## Cu (Fm-3m), cleavage through a sheet of Sn on Cu sites in the (111) plane, 9.04 Sn per nm² or 1 per 2 primitive cells of the plane, neutral cell, cut between atomic planes 2.06 Å apart
r²SCAN+rVV10 on r²SCAN geometries results
remark: the same calculation in r2SCAN missed its lab check; the guests by themselves already part the crystal
change in relaxed work of separation per Sn atom (bulk-to-surface segregation energy, negative if embrittling): -1.36 eV
relative change in relaxed W_sep vs. the pure crystal: -52.7 %

## the reaction SiHCl3* → SiHCl2* + Cl* on Si-terminated TaSi2(10-12) precovered with 15.7 F per nm², 1.53 nm² cell
harmonic transition-state theory on r²SCAN+rVV10//rev-vdW-DF2 results
remark: the same calculation in rev-vdW-DF2 missed its lab check on clean surfaces' barriers; the surface itself rearranges; the layer rearranges into a lower form than its reference; the layer has a lower arrangement that the search missed; counts from the reactant's rearranged layer; the top may be too high, as its layer is in a higher form than the reactant's; the search may have missed a lower arrangement of the layer; may include a further rebuilding of the surface; further bonds break past the saddle
base-10 logarithm of the forward reaction rate constant in s⁻¹ at 200 °C: -20.7
base-10 logarithm of the forward reaction rate constant in s⁻¹ at 300 °C: -14.9
base-10 logarithm of the forward reaction rate constant in s⁻¹ at 400 °C: -10.9

## an O vacancy near the interface of amorphous La2O3 on amorphous HfO2, 0.5 Å into the amorphous La2O3 from interface 1, at a site bonded to 1 Hf + 3 La
HSE06 results
remark: one site in one model; the glass itself may hold the carrier; this method missed its lab check
(0/-1) charge transition level above the VBM of amorphous La2O3: 4.29 eV
Ec − E(0/-1), amorphous La2O3: 0.44 eV
(0/-1) charge transition level above the VBM of amorphous HfO2: 4.97 eV
Ec − E(0/-1), amorphous HfO2: 0.58 eV
(-1/-2) charge transition level above the VBM of amorphous La2O3: 4.56 eV
Ec − E(-1/-2), amorphous La2O3: 0.16 eV

## monoclinic hafnium(IV) oxide (No. 14), interstitial Mg atom (Mg_{i}), q = +2, defect density 1×10²⁰ cm⁻³, RTA at 300 K, without phonon-carrier scattering
HSE06 (partly with r²SCAN force constants) + T-matrix and Boltzmann transport results
remark: the same calculation in r2SCAN missed its lab check on dopants that give free carriers; the defect's scattering is probably a little low; the host's anharmonic force constants fit less well than usual
frequency below which phonons contribute 50% of κL: 2.1 THz
phonon MFP Λ at κ_cum/κL = 50%: 41 nm

## HfZrO4 (hafnium zirconate) (No. 65), Cr-for-Zr substitution (Cr_{Zr})
DD-RSH-CAM results
shortest Cr–O separation, defect charge +2: 1.96 Å
Cr dopant offset from the lattice site at q = +2: 0.11 Å
shortest Cr–O separation, defect charge -1: 2.04 Å
Cr dopant offset from the lattice site at q = -1: 0.01 Å
shortest Cr–O separation, defect charge -2: 2.15 Å
Cr dopant offset from the lattice site at q = -2: 0.00 Å

## hydrogenated amorphous SiCN with 21 atomic percent hydrogen (simulated as Si46N32C26H28), reaction Si-N + H2 → Si-H + H-N of one molecule with one Si-N bond, for a single 1.94 Å bond selected for its low transition-state energy, attacked Si coordinated by 2 N and 2 C, leaving N by 3 Si at 103° and 144° to that bond
r²SCAN+rVV10 results
remark: barely checked against measurements; the glass is a bond-switching model; this glass's gap and easiest reactions may be those of defects; probably about 0.2 eV too low, to judge by coupled cluster on molecules
transition state energy ETS (referenced to the free gas and pristine glass): 1.16 eV
barrier height from the molecule's lowest-energy configuration adjacent to the bond: 0.75 eV

## W on Hf's site near the interface of monoclinic HfO2(001) on amorphous SiO2, depth 1.1 Å into m-HfO2 measured from interface 2, 7 O neighbours
HSE06 results
remark: one site in one model; this method missed its lab check
183W isotropic hyperfine interaction at the main spin-bearing atom, charge state +1: -153.0 MHz

## tetragonal barium metatitanate (No. 99), Mn-for-Ti substitution (Mn_{Ti})
DD-RSH-CAM results
remark: the perfect host is probably unstable at 0 K; a further charge may be stable; this method missed its lab check
lowest stable charge state: -3 e